HSE06+D3 predicts that a freestanding sheet of ordered ZrS$_{1.5}$Se$_{0.5}$ (C2/m) (1L) has an average nearest-neighbor distance of 2.571 Å, a vertical height h between the lowest and highest atoms of 3.305 Å, a unit-cell edge length a of 3.696 Å and a b-axis length of 12.79 Å. DFT (LDA) predicts that Sc$_{Y}$ in YPtP (P$\bar{6}$m2) (substituted fraction x = 1/12) (remark: doubtful: it includes the strain energy of another functional's geometry) has a substitution energy E$_{sub}$ of 0.6 eV. BLYP gives Ag$_{2}$Cu$_{5}$ (I4/mmm) (remark: doubtful: it includes the strain energy of another functional's geometry) an E$_{form}$ of 0.1 eV per atom. r2SCAN+SOC gives the (100) face of TaNb$_{8}$ (I4/mmm) (4.9-Å-thick slab) (remark: doubtful) a density of states within about 0.2 eV of the Fermi energy of 0.748 states/eV per atom.